First-principles data

Crystal	Case	Theory	Remark	Result
clean W(110)	tetrakis(dimethylamido)hafnium adsorbed on a full inhibitor layer of phenol (bound by phenol → C6H5O* + ½ H2; 2.7 per nm²), 1.48 nm² cell, gas at 10 Pa	transition-state theory on optB88-vdW//r2SCAN+rVV10	not checked against measurements; with estimated vibrations	log10(θ) at adsorption-desorption equilibrium for the intact molecule, 250 °C, reactions ignored -4.7
bare Ru(10-10)	MoCl5 adsorbed, 0.92 nm² cell, gas at 10 Pa	transition-state theory on r2SCAN+rVV10	r2SCAN+rVV10's magnetism here may be an artefact	log10(θ) at adsorption-desorption equilibrium for the intact molecule, 250 °C, reactions ignored 0.0
clean TiN(100)	diethylzinc adsorbed on a full inhibitor layer of aniline (bound by aniline → C6H6N* + ½ H2; 4.5 per nm²), less one molecule per cell,, 1.78 nm² cell, gas at 10 Pa	transition-state theory on optB88-vdW//r2SCAN+rVV10	not checked against measurements; its electronic state is in doubt; with estimated vibrations	log10(θ) at adsorption-desorption equilibrium for the intact molecule, 250 °C, reactions ignored -4.5
amorphous HfO2 bearing 6.7 fluorine atoms per square nanometer	MoO2Cl2 adsorbed on a full inhibitor layer of (dimethylamino)trimethylsilane (bound by SiMe3(NMe2) + F* → C2H6N* + SiC3H9F; 2.5 per nm²), 1.19 nm² cell, gas at 10 Pa	transition-state theory on ωB97M-V//r2SCAN+rVV10	not checked against measurements; one patch of a glass that a learned potential made; the slab has a lower form; with estimated vibrations	log10(θ) at adsorption-desorption equilibrium for the intact molecule, 400 °C, reactions ignored -4.8